crystal, case, method, remark, result
interstitial C in a stack of amorphous HfO2 between TiN(001) electrodes, "in the electrode's outer plane at interface 1, 8.6×10¹³ per cm²", r2SCAN meta-GGA, one site in one model; not checked against measurements, formation energy at the electrode's Fermi level (against graphite) 1.90 eV
"Cl_i defect in an MIM stack, Ru(0001)/a-HfO2/Ru(0001)", "interface 1, 1.8 Å from the electrode's surface plane, 10.5×10¹³ /cm²", r2SCAN meta-GGA, one site in one model; not checked against measurements, "E_f(EF,electrode) relative to molecular Cl2 -1.66 eV"